| crystal | space group | system | method | remark | result | experiment |
|---|---|---|---|---|---|---|
| CH4 | I-43m | - | LDA | - | calculated min. direct gap 7.420 eV | - |
| CaCl6RbSb | P312 | - | AM05 | - | formation energy from the elements -1.62 eV atom⁻¹ | - |
| Co2AlSi | Fm-3m | +1.6% biaxial strain in the (110) plane, other dimensions held | TPSS | - | density of states N(E) averaged over approximately EF ± 0.2 eV 0.289 states/eV per atom; average electron speed at the Fermi level 6.222 10⁵ m/s; near-EF spin polarization 61.15 %; maximum spin magnetic moment on a single atom 0.638 μB | - |
| La2NiSb | Amm2 | on the lattice of Sc2NiSb | HSE06 | - | density of states N(E) averaged over approximately EF ± 0.2 eV 0.552 states/eV per atom; average electron speed at the Fermi level 4.514 10⁵ m/s | - |
| hexagonal close-packed Ni | - | +3% shear strain between [1-100] and [11-20] | CHGNet 0.3.0 (machine-learned potential) | without LO-TO splitting | top zone-centre optical mode 283 1/cm | - |
| BiGaO4 | Cmmm | - | r2SCAN | - | mean atomic volume 11.8 Å³ per atom | - |
| Ca3Ta2O8 | C2/m | - | r2SCAN | doubtful: two programs disagree under PBEsol | harmonic average of the effective mass of holes over crystal directions 2.475 m_e | - |
| GaP | P42/mnm | - | HSE06 | doubtful: it includes the strain energy of another functional's geometry | formation energy from the elements -0.42 eV atom⁻¹ | GaP (zincblende, F-43m): formation enthalpy = -102.5 kJ/mol (300 K) |
| HgZn3S2Se2 | Pmm2 | - | PBE0 | - | calculated min. direct gap 2.315 eV | - |
| Sr2RuH6 | Fm-3m | - | r2SCAN | - | static dielectric constant ε0 9.8 | - |
| LaPtP | P63/mmc | - | r2SCAN | - | density of states N(E) averaged over approximately EF ± 0.2 eV 0.333 states/eV per atom; ħω_p (directional average) 2.685 eV; in-plane Drude plasma frequency 3.041 eV; Drude plasma frequency for light polarized along c 1.768 eV; directionally averaged resistivity–mean free path product 32.89 10⁻¹⁶ Ω m²; basal-plane ρλ 26.64 10⁻¹⁶ Ω m² | - |
| CaRuCuSi2 | I-4m2 | - | MACE-MPA-0 (machine-learned potential) | - | C44 63.33 GPa; Poisson's ratio from the Hill-averaged bulk and shear moduli 0.297; longitudinal sound velocity vl (polycrystalline) 5.787 km s⁻¹; polycrystalline shear wave velocity 3.108 km s⁻¹; Debye temperature (elastic) 404.6 K | - |